Calculated properties

## 4H-CSi, V_Si–Ti_Si
HSE06 results
remark: Ti_Si–v_Si(-1) can rearrange into a lower defect; Ti_Si–v_Si can rearrange into a lower defect; v_Si can rearrange into a lower defect
binding energy E_b (energy cost of separating the pair) for (Ti_Si–V_Si)^{-} formed from Ti_Si^{0} + V_Si^{-}: 0.19 eV

## (110)-oriented L12 Al3Zr surface in Pm-3m, outermost layer 2 Al, subsurface ZrAl
r2SCAN results
work function Φ: 4.10 eV
lab value: Al3Zr (phase not stated): work function 3.31 eV (1400 K, approximate)

## (10-10)-oriented SSr3Te2 surface in P-3m1, outermost layer Sr (out of SrTe), subsurface Te (out of SrTe) and SrS, from the bulk band edges
HSE06 results
CBM depth below vacuum: 0.74 eV

## (100)-oriented Gd2O4Sr surface in Pnma, outermost layer half a plane of Sr, subsurface O, O and Gd, from the bulk band edges
HSE06 results
E_vac − E_VBM: 4.77 eV

## Hf6Co16Si7 in Fm-3m, (110) surface, ending in Hf2Co8Si3 over 2 Co
r2SCAN results
work function Φ: 4.41 eV

## Ga2S4Zn in P-42m, Si_Ga
HSE06 results
remark: further charges may be stable
ε(0/+) − E_v: 3.13 eV
E_c − ε(0/+): 0.04 eV

## (10-11)-oriented MnNiSe2 surface in P-3m1, outermost layer half a plane of Ni, subsurface Se, from the bulk band edges
r2SCAN results
E_vac − E_VBM: 5.15 eV

## chalcopyrite CuAlSe2 in I-42d, Al on Se's site
r2SCAN with HSE06 band edges results
ε(0/+) − E_v: 1.09 eV
E_c − ε(0/+): 1.19 eV
ε(-/0) − E_v: 1.84 eV
E_c − ε(-/0): 0.44 eV